Computed values

AM05 run on Cd1 S1 Te2 Zn2 in Imm2, Br_S, 1 in 5 (remark: doubtful: it includes the strain energy of another functional's geometry) finished: substitution energy E_sub = 0.92 eV
PBEsol run on Ag1 In1 Mg1 S2 Se1 in Cm finished: average volume per atom = 24.5 Å^3/atom
r²SCAN run on Co1 Ir1 Zn1 Zr1(110) in F-43m, 10.8 Å film finished: surface energy = 2.14 J m⁻²
PBEsol run on Ge2 N1 Sc4 in I4/mmm, C_N, 1 in 5 finished: electronic density of states near the Fermi level (within about 0.4 eV) = 0.600 states/eV per atom
MACE-MPA-0 (machine-learned potential) run on Sr2Ag3Au3Ga8 in Immm finished: average volume per atom = 21.7 Å^3/atom
r²SCAN run on Al5 As1 N1 P3(010) in Imm2, 5.7 Å film finished: ionization energy = 5.13 eV
PET-OMat-S (machine-learned potential) run on Hf3VSe6Te2 in Pm, sheet, 1 layer (remark: doubtful: it includes the strain energy of another functional's geometry) finished: formation energy per atom = -1.02 eV per atom
N12 run on famatinite-type Cu3SbSe4, Sn_Cu (site 2 of 2), 1 in 12 finished: electronic density of states near the Fermi level (within about 0.4 eV) = 0.419 states/eV per atom
PBEsol run on Co2 Ir1 Pt1(11-20) in R-3m, 13.2 Å film finished: electronic density of states near the Fermi level (within about 0.2 eV) = 1.433 states/eV per atom, spin polarization near E_F = -19.35 %, largest local magnetic moment (spin contribution) = 1.923 Bohr magnetons
r2SCAN+SOC run on Au1 Rh2 Y4(10-11) in R-3m, 12.4 Å film (remark: doubtful: it includes the strain energy of another functional's geometry) finished: surface energy = 1.24 J m⁻²
vdW-DF run on C1 N2 Ru1 Ta2 in Pm finished: average volume per atom = 12.1 Å^3/atom
HSE06+D3(BJ) run on As1 Ge3 P2 in C2/m, atomically thin sheet, 1 layer finished: EA = 3.56 eV
r²SCAN run on Ga2 O2 Sc5 Y1 in Amm2 finished: average volume per atom = 17.4 Å^3/atom
PBEsol run on Mg1 O2 Zn1 in Pna2_1 finished: theoretical band gap = 2.06 eV; vs measured: Mg0.5Zn0.5O (alloy): band gap = 4.5 eV (film)
HSE06 run on Fe1 In1 O6 Zn3 in R3m, V_O[0] (site 4 of 6), 33-atom cell, from the pure elements (remark: not the ground state; doubtful: it includes the strain energy of another functional's geometry) finished: ΔE_f = 4.29 eV
PBEsol run on InAl2As3 in Cc finished: formation energy per atom = -0.35 eV per atom